DFT (PBEsol) predicts that the point defect N_i^0 in Sc3InN4 (Cmmm) (32 atoms/cell) has a largest shift of a host atom of 0.364 Å.
DFT (PBEsol) gives the point defect Li_i^0 in orthorhombic perovskite barium plumbate (30 atoms/cell) a largest shift of a host atom of 0.351 Å.
DFT (PBEsol) predicts that the point defect C_i^0 in LaPd2Zn (P6_3/mmc) (32 atoms/cell) has a largest shift of a host atom of 0.371 Å.
DFT (PBEsol) gives a neutral F interstitial in CuAu-ordered Ga2AsSb (P-4m2) (32-atom cell) a largest shift of a host atom of 0.164 Å.
DFT (PBEsol) gives the point defect O_i^0 in ceria (cerium(IV) oxide) (24 atoms/cell) a largest shift of a host atom of 0.169 Å.
DFT-LDA predicts that the point defect O_i^0 in cubic strontium titanium oxide (Pm-3m) (40 atoms/cell) has a largest shift of a host atom of 0.311 Å.
DFT (PBE) gives the point defect Br_i^0 in Sc2PBr3 (P4/mmm) (24 atoms/cell) a largest shift of a host atom of 0.728 Å.
DFT (PBEsol) predicts that the point defect O_i^0 in WCrSi4 (C2/m) (36 atoms/cell) has a largest shift of a host atom of 0.327 Å.
DFT (PBEsol) gives the point defect Si_i^0 in Co3NiSi8 (Pmmm) (24 atoms/cell) a largest shift of a host atom of 0.290 Å.
DFT (PBEsol) predicts that the point defect C_i^0 in murashkoite (iron monophosphide) (32 atoms/cell) has a largest shift of a host atom of 0.418 Å.
DFT (PBE) predicts that the point defect C_i^0 in Si4GeC3 (P-43m) (32 atoms/cell) has a largest shift of a host atom of 1.879 Å.
DFT (PBEsol) gives the point defect N_i^0 in LaGa2 (P6/mmm) (24 atoms/cell) a largest shift of a host atom of 0.250 Å.
DFT (PBEsol) gives the point defect Cu_i^0 in HfZrTi2O8 (I-4) (24 atoms/cell) a largest shift of a host atom of 0.295 Å.
DFT (PBE) gives a neutral C interstitial in 4H-SiC (P63mc) (32-atom cell) a largest shift of a host atom of 0.681 Å.
DFT-LDA gives the point defect H_i^0 in fcc nickel (27 atoms/cell) a largest shift of a host atom of 0.035 Å.
rev-vdW-DF2 predicts that a neutral In interstitial in MgIn2Se4 (R-3m) (28-atom cell) has a largest shift of a host atom of 0.172 Å.